Simulation summary

At the transition-state theory on r²SCAN+rVV10 level, the reaction O-H* + MoO2Cl2 → O-MoO2Cl* + HCl at a full inhibitor layer of pinacolborane (bound by HBpin + H* → BC6H12O2* + H2; 2.8 per nm²) on amorphous SiO2 with 4.1 OH per nm² (1.45 nm² cell, gas at 10 Pa) (remark: not checked against measurements; one patch of a glass that a learned potential made; the reference layer relaxed to a lower form; the slab has a lower form; with estimated vibrations) shows a log10 of the net turnover frequency in s⁻¹ at 250 °C, neglecting competing reactions of -12.3, a log10 of the net turnover frequency in s⁻¹ at 400 °C, neglecting competing reactions of -9.6 and a log10 of the net turnover frequency in s⁻¹ at 550 °C, neglecting competing reactions of -7.8.